Task: estimate the r2SCAN result for BMg2Rh2 [Immm].
Answer: intrinsic resistivity at 300 K 7 μΩ·cm

Task: estimate the PBEsol result for ScTiB4 [P6/mmm].
Answer: intrinsic resistivity at 300 K 7 μΩ·cm

Task: estimate the r2SCAN result for MgN4Zr3 [Pm-3m].
Answer: intrinsic resistivity at 300 K 17 μΩ·cm

Q: What does PBEsol give for Be4LiPd [F-43m]?
A: The intrinsic resistivity at 300 K is 12 μΩ·cm.

Task: estimate the r2SCAN result for B4DyNb [P6/mmm].
Answer: intrinsic resistivity at 300 K 8 μΩ·cm

Q: What does r2SCAN give for AuPd2Zn [P4/mmm]?
A: The intrinsic resistivity at 300 K is 3 μΩ·cm.

Task: estimate the PBEsol result for SeSiZr [P4/nmm].
Answer: intrinsic resistivity at 300 K 21 μΩ·cm

Task: estimate the PBEsol result for Ti4B2C2O [P-3m1].
Answer: intrinsic resistivity at 300 K 13 μΩ·cm

Task: estimate the r2SCAN result for B12SSeZr8 [P-6m2].
Answer: intrinsic resistivity at 300 K 10 μΩ·cm

Task: estimate the r2SCAN result for InN3Y4 [P63/mmc].
Answer: intrinsic resistivity at 300 K 29 μΩ·cm

Q: What does PBEsol give for B4C2Hf3Mg [R-3m]?
A: The intrinsic resistivity at 300 K is 17 μΩ·cm.

Q: What does r2SCAN give for BeGeHf [P63/mmc]?
A: The intrinsic resistivity at 300 K is 15 μΩ·cm.

Q: What does r2SCAN give for Al6Ca2Cu3Zn8 [R-3m]?
A: The intrinsic resistivity at 300 K is 15 μΩ·cm.

Task: estimate the PBEsol result for rock salt NZr [Fm-3m].
Answer: intrinsic resistivity at 300 K 11 μΩ·cm
When it is measured, the resistivity is 21 μΩ cm (fcc).

Q: What does r2SCAN give for MgHfAlB6 [P6mm]?
A: The intrinsic resistivity at 300 K is 6 μΩ·cm.

Task: estimate the r2SCAN result for HfTa9Nb2C6 [P31m].
Answer: intrinsic resistivity at 300 K 27 μΩ·cm

Task: estimate the PBEsol result for B2C2Y [P4/mbm].
Answer: intrinsic resistivity at 300 K 15 μΩ·cm

Q: What does r2SCAN give for B4Th [P4/mbm]?
A: The intrinsic resistivity at 300 K is 10 μΩ·cm.

Q: What does PBEsol give for N2ScZr [R-3m]?
A: The intrinsic resistivity at 300 K is 11 μΩ·cm.

Task: estimate the r2SCAN result for Ti3CN2 [C2/c].
Answer: intrinsic resistivity at 300 K 16 μΩ·cm

Task: estimate the r2SCAN result for Ga2HfZn [I4/mmm].
Answer: intrinsic resistivity at 300 K 21 μΩ·cm

Q: What does r2SCAN give for B4C3Ti5 [Cmmm]?
A: The intrinsic resistivity at 300 K is 28 μΩ·cm.

Task: estimate the r2SCAN result for C4NbTi2W [P2/m].
Answer: intrinsic resistivity at 300 K 35 μΩ·cm

Task: estimate the r2SCAN result for AgBiLi2Nd [P4/nmm].
Answer: intrinsic resistivity at 300 K 41 μΩ·cm